In2Si2O7 (space group C2/m), +1% biaxial strain in the (001) plane by PBEsol => average electron effective mass 0.35 m_e
CuBiSCl2 (space group #63), -2% strain applied along the [100] axis by LDA => average electron effective mass 0.41 m_e
In2ScAl2N5 (space group #160) by rVV10 => average electron effective mass 0.18 m_e
CaZn3O4 (space group #160), -2.4% strain applied along the [11-20] axis by PBEsol => average electron effective mass 0.22 m_e